Simulation summary

We ran hybrid DFT (HSE06) on Mo substituting for W in 3R-WS2 [R3m] (1 in 16) and found that its calculated widest gap near the Fermi level is 1.436 eV and its calculated gap between filled and empty levels is 1.436 eV. Measurements on undoped WS2 (3R, R3m) find an optical gap of 2.07 eV.